{"compound": "Cs4Si4Te3Se7", "space_group": "Cc", "system": "(130) surface", "method": "r2SCAN+rVV10", "remark": "perhaps lowered by a distortion", "surface energy [J/m2]": 0.2}
{"compound": "OsS2Si2(30-2)", "space_group": "No. 14", "method": "r2SCAN", "surface energy [J/m2]": 1.2}
{"compound": "YSiHBrF3", "space_group": "Cmcm", "system": "(100) surface", "method": "r2SCAN", "surface energy [J/m2]": 0.0}
{"compound": "Hf2LuMgN4(110)", "space_group": "No. 74", "method": "r2SCAN", "surface energy [J/m2]": 1.4}
{"compound": "Ba6Mg23Si(100)", "space_group": "No. 225", "method": "r2SCAN", "surface energy [J/m2]": 0.6}
{"compound": "GeH3K2(10-13)", "space_group": "No. 156", "method": "r2SCAN", "remark": "perhaps lowered by a distortion", "surface energy [J/m2]": 0.2}
{"compound": "Br3GeI3Na2Sn(11-23)", "space_group": "No. 146", "method": "r2SCAN+rVV10", "surface energy [J/m2]": 0.2}
{"compound": "AsMo2Si(20-21)", "space_group": "No. 187", "method": "PBEsol", "surface energy [J/m2]": 2.3}